Calculated properties

Ga4Al3N3As4 [Imm2] by SevenNet-0 (machine-learned potential) → Debye temperature (elastic) 312.1 K
La$_{4}$Au$_{3}$Pb [Pmm2] by DFT-PBEsol → Debye temperature (elastic) 134.7 K